Simulation summary

We ran r²SCAN+rVV10 shifted to the HSE06 gap on BaCdIn2Cl6 (R-3) and found that its refractive index at 589 nm (across c) is 1.97 and its refractive index at 589 nm (along c) is 1.98. We ran r²SCAN shifted to the HSE06 gap on Ca7CoN6 (Pbcn) and found that its refractive index at 589 nm (along a) is 2.92, its refractive index at 589 nm (along b) is 2.76 and its refractive index at 589 nm (along c) is 2.85. When CsHg3Cl7 (C2/m) is calculated with r²SCAN+rVV10 shifted to the HSE06 gap, the refractive index at 589 nm (at 40° from a) is 1.83, the refractive index at 589 nm (along b) is 1.96 and the refractive index at 589 nm (at 36° from c) is 2.15. We ran r²SCAN shifted to the HSE06 gap with spin–orbit coupling on CsBiBeCl6 (P3) and found that its refractive index at 589 nm (across c) is 1.86 and its refractive index at 589 nm (along c) is 1.78. We ran r²SCAN shifted to the HSE06 gap on YbMgCdP2 (P3m1) and found that its refractive index at 589 nm (across c) is 2.83 and its refractive index at 589 nm (along c) is 3.34. We ran r²SCAN shifted to the HSE06 gap on YBi2O4Br (P4/mmm) and found that its refractive index at 589 nm (across c) is 2.40 and its refractive index at 589 nm (along c) is 2.30. We ran r²SCAN shifted to the HSE06 gap on Ba2TbO3Cl (P4/nmm) and found that its refractive index at 589 nm (across c) is 1.89 and its refractive index at 589 nm (along c) is 1.93. We ran r²SCAN+rVV10 shifted to the HSE06 gap on SmYS2Br2 (Pmm2) and found that its refractive index at 589 nm (along a) is 2.23, its refractive index at 589 nm (along b) is 2.27 and its refractive index at 589 nm (along c) is 2.12. When TlCuZrSe3 (Cmcm) is calculated with r²SCAN shifted to the HSE06 gap, the refractive index at 589 nm (along a) is 3.80, the refractive index at 589 nm (along b) is 3.29 and the refractive index at 589 nm (along c) is 4.13. We ran r²SCAN shifted to the HSE06 gap on NdBiO4 (P2/c) and found that its refractive index at 589 nm (along b) is 2.40, its refractive index at 589 nm (nearly perpendicular to the ab plane) is 2.42 and its refractive index at 589 nm (at 5° from a) is 2.45. We ran r²SCAN+U shifted to the HSE06 gap on Li3MnV(PO4)2F2 (P-1) and found that its refractive index at 589 nm (at 12° from c) is 1.62, its refractive index at 589 nm (at 43° from b) is 1.70 and its refractive index at 589 nm (at 47° from a) is 1.83. When Na2USiO6 (P42/m) is calculated with r²SCAN shifted to the HSE06 gap, the refractive index at 589 nm (across c) is 1.82 and the refractive index at 589 nm (along c) is 1.75. We ran r²SCAN shifted to the HSE06 gap on Rb2UO2F4 (C2/m) and found that its refractive index at 589 nm (at 36° from c) is 1.52, its refractive index at 589 nm (along b) is 1.55 and its refractive index at 589 nm (at 38° from a) is 1.69. We ran r²SCAN+rVV10 shifted to the HSE06 gap on PtSeS (P3m1) and found that its refractive index at 589 nm (across c) is 6.05 and its refractive index at 589 nm (along c) is 3.62. When Ba2SnSbP (P21/m) is calculated with r²SCAN+rVV10 shifted to the HSE06 gap, the refractive index at 589 nm (at 14° from c) is 3.52, the refractive index at 589 nm (along b) is 3.89 and the refractive index at 589 nm (at 32° from a) is 4.15. When NiSnF4 (C2) is calculated with r²SCAN+U+rVV10 shifted to the HSE06 gap, the refractive index at 589 nm (perpendicular to the bc plane) is 1.77, the refractive index at 589 nm (along c) is 1.83 and the refractive index at 589 nm (along b) is 1.95.